Simulation summary

1. low-density a-InGaZnO4 (ρ = 5.53 g/cm³), Zn atom (bonded to 3 O at 1.87 to 1.93 Å), defect-free, quenched sample 3: LAK on r2SCAN geometries (remark: such values missed their lab check; a learned potential made the glass) quadrupole coupling C_Q of ⁶⁷Zn 53.8 MHz